{"formula": "HfZrO4 (HZO)", "sg": "Pc", "case": "Rh-for-Hf substitution, polar orthorhombic phase, Hf and Zr in alternate (001) planes, charge -2, spin 1/2, about C1 symmetry, nucleus: Rh with 5 O at 2.08 to 2.26 Å, part of the defect and with the most spin", "xc": "HSE06", "remark": "transition-metal guests' couplings missed their lab check; the orbital term is left out, and may be large", "isotropic ¹⁰³Rh hyperfine coupling a [MHz]": 6.02, "anisotropic ¹⁰³Rh hyperfine constant b (A∥ = a + 2b) [MHz]": -23.5}